Computed values

Within r²SCAN, C2 Cu1 S1 Ti4 (P-6m2, #187) is found to have a ratio of absorption cross-section to particle volume for a small sphere suspended in water at wavelengths of 400 to 700 nm of 14 μm²/μm³ and a ratio of absorption cross-section to particle volume for a small sphere suspended in water at wavelengths of 700 to 1350 nm of 6.4 μm²/μm³. Within r2SCAN+rVV10, Br8 K1 Li1 Np2 (P-1, #2) is found to have a minimum lithium–bromine bond distance d_min of 2.69 Å, a minimum neptunium–bromine bond distance d_min of 2.84 Å and a minimum potassium–bromine bond distance d_min of 3.14 Å.